Calculated properties

Formula & Symmetry & Theory & Result \\
\hline
NaLaMg$_{7}$As$_{6}$ & P312 & r2SCAN & density 3.74 g/cm³; energy above competing phases 6 meV/atom; cohesive energy 3.21 eV/atom \\
HfCo$_{3}$B & Pm-3m & r2SCAN & calculated band gap 0.00 eV \\